DFT results

## BeRbB$_3$O$_6$ (P1, #1)
r2SCAN+rVV10 results
bulk modulus: 36 GPa

## GdBS$_3$ (P-1, #2)
r2SCAN meta-GGA results
bulk modulus: 51 GPa

## NbSiO$_4$ (I4$_1$/amd, #141)
DFT (PBE) results
bulk modulus: 194 GPa

## ZrGeSb (P4/nmm, #129)
r2SCAN meta-GGA results
bulk modulus: 105 GPa

## Ti$_2$BiNaO$_6$ (P4mm, #99)
r2SCAN+rVV10 results
bulk modulus: 86 GPa

## MgIrSb (F-43m)
r2SCAN meta-GGA results
bulk modulus: 122 GPa

## fluorite UO$_2$
r2SCAN+U results
bulk modulus: 204 GPa
experiment: bulk modulus 207 GPa (energy-dispersive high-pressure XRD)

## TlInO2 (Ima2)
r2SCAN+rVV10 results
bulk modulus: 52 GPa

## Be$_2$CaAs$_2$ (P-3m1, #164)
r2SCAN meta-GGA results
bulk modulus: 75 GPa

## Tl$_3$CsTe$_4$ (I422, #97)
r2SCAN+rVV10 results
bulk modulus: 21 GPa

## EuZn2Al2 (I4/mmm)
r2SCAN meta-GGA results
bulk modulus: 69 GPa

## ThSiS (I4/mmm, #139)
r2SCAN meta-GGA results
bulk modulus: 108 GPa